Simulation summary

* clean GaN (10-10), reaction H2O(g) → OH* + H* (dissociative adsorption; OH goes to the Ga atom and H to the N atom) at two bonded surface atoms (bare Ga and bare N), 1.32 nm² slab cell: r2SCAN+rVV10 r(O-Ga), bond formed, in the product geometry 1.80 Å, r(H-N), bond formed, in the product geometry 1.02 Å
* surface-fluorinated β-Ga2O3(010), 11.6 F nm⁻², ligand transfer F* + Hacac → acac* + HF, which hands acac to a top Ga atom (originally bonded to 3 F and 2 O), lateral cell area of 1.37 nm²: r2SCAN+rVV10 (remark: the surface is metastable, as it has a lower form) r(O–Ga) for the newly formed bond, product 1.89 Å